Computed values

gaseous Ru(CO)3(PF3), name: tricarbonyl(trifluorophosphine)ruthenium
functional: G0W0@ωB97X-D3(BJ)//ωB97X-D3(BJ)
remark: not checked against measurements
binding energy of occupied level 7 (counted from the highest, with levels of like energy grouped): 15.6 eV
binding energy of occupied level 8 (counted from the highest, with levels of like energy grouped): 15.6 eV
binding energy of occupied level 9 (counted from the highest, with levels of like energy grouped): 15.9 eV
binding energy of occupied level 10 (counted from the highest, with levels of like energy grouped): 16.0 eV
binding energy of occupied level 11 (counted from the highest, with levels of like energy grouped): 16.5 eV
binding energy of occupied level 12 (counted from the highest, with levels of like energy grouped): 16.8 eV

gaseous SbI2, name: antimony diiodide
functional: G0W0@ωB97X-D3(BJ)//ωB97X-D3(BJ)
remark: not checked against measurements
binding energy of occupied level 7 (counted from the highest, with levels of like energy grouped): 11.9 eV
binding energy of occupied level 8 (counted from the highest, with levels of like energy grouped): 16.5 eV
binding energy of occupied level 9 (counted from the highest, with levels of like energy grouped): 17.3 eV
binding energy of occupied level 10 (counted from the highest, with levels of like energy grouped): 21.1 eV
binding energy of occupied level 11 (counted from the highest, with levels of like energy grouped): 21.9 eV

gaseous CrO2H(OiPr), name: hydrido(isopropoxo)dioxochromium
functional: G0W0@ωB97X-D3(BJ)//ωB97X-D3(BJ)
remark: not checked against measurements
binding energy of occupied level 7 (counted from the highest, with levels of like energy grouped): 13.5 eV
binding energy of occupied level 8 (counted from the highest, with levels of like energy grouped): 13.6 eV
binding energy of occupied level 9 (counted from the highest, with levels of like energy grouped): 14.2 eV
binding energy of occupied level 10 (counted from the highest, with levels of like energy grouped): 14.3 eV
binding energy of occupied level 11 (counted from the highest, with levels of like energy grouped): 14.5 eV
binding energy of occupied level 12 (counted from the highest, with levels of like energy grouped): 14.9 eV

gaseous NEt3, name: triethylamine
functional: G0W0@ωB97X-D3(BJ)//ωB97X-D3(BJ)
binding energy of occupied level 7 (counted from the highest, with levels of like energy grouped): 14.0 eV
binding energy of occupied level 8 (counted from the highest, with levels of like energy grouped): 14.4 eV
binding energy of occupied level 9 (counted from the highest, with levels of like energy grouped): 14.7 eV
binding energy of occupied level 10 (counted from the highest, with levels of like energy grouped): 15.4 eV
binding energy of occupied level 11 (counted from the highest, with levels of like energy grouped): 16.5 eV
binding energy of occupied level 12 (counted from the highest, with levels of like energy grouped): 18.5 eV

gaseous BMe2(OSiMe3), name: dimethyl(trimethylsiloxy)borane
functional: G0W0@ωB97X-D3(BJ)//ωB97X-D3(BJ)
binding energy of occupied level 7 (counted from the highest, with levels of like energy grouped): 14.3 eV
binding energy of occupied level 8 (counted from the highest, with levels of like energy grouped): 14.6 eV
binding energy of occupied level 9 (counted from the highest, with levels of like energy grouped): 15.0 eV
binding energy of occupied level 10 (counted from the highest, with levels of like energy grouped): 15.1 eV
binding energy of occupied level 11 (counted from the highest, with levels of like energy grouped): 18.1 eV

gaseous c-C2H4O, name: ethylene oxide
functional: G0W0@ωB97X-D3(BJ)//ωB97X-D3(BJ)
remark: not checked against measurements
binding energy of occupied level 7 (counted from the highest, with levels of like energy grouped): 21.4 eV
binding energy of occupied level 8 (counted from the highest, with levels of like energy grouped): 22.4 eV
binding energy of occupied level 9 (counted from the highest, with levels of like energy grouped): 33.1 eV

gaseous MoF5(NCO), name: pentafluoro(isocyanato)molybdenum
functional: G0W0@ωB97X-D3(BJ)//ωB97X-D3(BJ)
remark: not checked against measurements
binding energy of occupied level 7 (counted from the highest, with levels of like energy grouped): 17.8 eV
binding energy of occupied level 8 (counted from the highest, with levels of like energy grouped): 17.9 eV
binding energy of occupied level 9 (counted from the highest, with levels of like energy grouped): 18.1 eV
binding energy of occupied level 10 (counted from the highest, with levels of like energy grouped): 18.7 eV
binding energy of occupied level 11 (counted from the highest, with levels of like energy grouped): 19.0 eV
binding energy of occupied level 12 (counted from the highest, with levels of like energy grouped): 20.0 eV

gaseous WO3, name: tungsten trioxide
functional: G0W0@ωB97X-D3(BJ)//ωB97X-D3(BJ)
remark: not checked against measurements
binding energy of occupied level 7 (counted from the highest, with levels of like energy grouped): 28.9 eV

gaseous TiS, name: titanium monosulfide
functional: G0W0@ωB97X-D3(BJ)//ωB97X-D3(BJ)
remark: not checked against measurements
binding energy of occupied level 7 (counted from the highest, with levels of like energy grouped): 18.8 eV

gaseous PS, name: phosphorus monosulfide
functional: G0W0@ωB97X-D3(BJ)//ωB97X-D3(BJ)
remark: not checked against measurements
binding energy of occupied level 7 (counted from the highest, with levels of like energy grouped): 16.8 eV
binding energy of occupied level 8 (counted from the highest, with levels of like energy grouped): 17.6 eV
binding energy of occupied level 9 (counted from the highest, with levels of like energy grouped): 23.6 eV

gaseous HfCl3(OtBu), name: (tert-butoxo)trichlorohafnium
functional: G0W0@ωB97X-D3(BJ)//ωB97X-D3(BJ)
remark: not checked against measurements
binding energy of occupied level 7 (counted from the highest, with levels of like energy grouped): 13.5 eV
binding energy of occupied level 8 (counted from the highest, with levels of like energy grouped): 13.7 eV
binding energy of occupied level 9 (counted from the highest, with levels of like energy grouped): 14.1 eV
binding energy of occupied level 10 (counted from the highest, with levels of like energy grouped): 14.6 eV
binding energy of occupied level 11 (counted from the highest, with levels of like energy grouped): 16.0 eV
binding energy of occupied level 12 (counted from the highest, with levels of like energy grouped): 16.6 eV

gaseous Mo(NH2)2, name: diamidomolybdenum
functional: G0W0@ωB97X-D3(BJ)//ωB97X-D3(BJ)
remark: not checked against measurements
binding energy of occupied level 7 (counted from the highest, with levels of like energy grouped): 12.2 eV
binding energy of occupied level 8 (counted from the highest, with levels of like energy grouped): 13.6 eV
binding energy of occupied level 9 (counted from the highest, with levels of like energy grouped): 14.0 eV
binding energy of occupied level 10 (counted from the highest, with levels of like energy grouped): 15.8 eV
binding energy of occupied level 11 (counted from the highest, with levels of like energy grouped): 25.5 eV